We ran the relaxation of a second structure type (r2SCAN) on half-Heusler ZrPdGe (F-43m) and found that its E_g(ZrBeSi-type) − E_g(original phase) at the DFT level is -0.74 eV and its volume difference of the ZrBeSi-type polymorph relative to the original structure is -9.4 %.